1. alpha-Al2O3, defect pair of chlorine substituting for oxygen and a hydrogen interstitial defect, charge +1, spin 1/2, about C1 symmetry, nucleus: O with 4 Al at 1.87 to 1.99 Å and 1 H at 2.00 Å, 2.0 Å from the atom with the most spin: HSE (remark: this charge is never the stable one) principal component of A(¹⁷O) with the smallest absolute value -28.9 MHz, ¹⁷O A-tensor eigenvalue of intermediate magnitude -28.9 MHz, ¹⁷O principal hyperfine coupling constant (largest in magnitude) -60.5 MHz, core correction A_1c to the ¹⁷O Fermi-contact hyperfine coupling 7.93 MHz
2. monoclinic HfO2 [P21/c], Fe on Hf's site, charge -1, spin 5/2, about C1 symmetry, nucleus: O with 1 Fe at 1.96 Å and 2 Hf at 2.02 to 2.11 Å, 1.96 Å from the atom with the most spin: HSE principal component of A(¹⁷O) with the smallest absolute value -10.8 MHz, ¹⁷O A-tensor eigenvalue of intermediate magnitude -12.3 MHz, ¹⁷O principal hyperfine coupling constant (largest in magnitude) -20.2 MHz, core correction A_1c to the ¹⁷O Fermi-contact hyperfine coupling 3.73 MHz
3. low quartz (SiO2), defect pair of carbon substituting for oxygen and germanium substituting for silicon, charge -1, spin 1/2, about C1 symmetry, nucleus: O with 1 Si at 1.59 Å and 1 Ge at 1.78 Å, 3.01 Å from the atom with the most spin: HSE principal component of A(¹⁷O) with the smallest absolute value -12.1 MHz, ¹⁷O A-tensor eigenvalue of intermediate magnitude -12.1 MHz, ¹⁷O principal hyperfine coupling constant (largest in magnitude) -21.5 MHz, core correction A_1c to the ¹⁷O Fermi-contact hyperfine coupling 2.11 MHz
4. monoclinic InGaZnO4 [P2/m, monoclinic], sulfur substituting for oxygen, Ga and Zn ordered in rows, charge +3, spin 1/2, on the O site with 3 In and 1 Zn at a mean 2.12 Å, about C1 symmetry, nucleus: O with 1 Zn at 2.02 Å, 2 In at 2.16 to 2.20 Å and 1 S at 2.27 Å, 2.27 Å from the atom with the most spin: HSE (remark: this charge is never the stable one) principal component of A(¹⁷O) with the smallest absolute value -44.7 MHz, ¹⁷O A-tensor eigenvalue of intermediate magnitude -45.4 MHz, ¹⁷O principal hyperfine coupling constant (largest in magnitude) -190 MHz, core correction A_1c to the ¹⁷O Fermi-contact hyperfine coupling 41.7 MHz
5. rutile SnO2 [P42/mnm], Ga on Sn's site, charge +1, spin 1, about C2v symmetry, nucleus: O with 2 Sn at 2.19 Å and 1 Ga at 2.21 Å, with the most spin, mean of 2 alike: HSE principal component of A(¹⁷O) with the smallest absolute value 40.1 MHz, ¹⁷O A-tensor eigenvalue of intermediate magnitude 40.6 MHz, ¹⁷O principal hyperfine coupling constant (largest in magnitude) -159 MHz, core correction A_1c to the ¹⁷O Fermi-contact hyperfine coupling 57.3 MHz